Calculated properties

SrIn2SnO6 (space group #148), calculated at 300 K
functional: DFT-r2SCAN
50% thermal conductivity accumulation frequency: 61 1/cm
90% thermal conductivity accumulation frequency: 164 1/cm

K2PtC2 (space group #164)
functional: r²SCAN + spin-orbit coupling
remark: The undoped crystal's own electrons and holes change the coefficient by 10 μV/K or more up to 10¹⁸ per cm³ at 600 K and up to 10¹⁹ at 900 K, and the second set's often at heavier doping and lower temperature too. Those values hang on the gap, and on giving electrons and holes the same relaxation time. r2SCAN usually makes a gap too narrow. HSE06 gives these bands a gap of 1.32 eV
intrinsic S at 600 K: -97 μV K⁻¹
intrinsic S at 900 K: -52 μV K⁻¹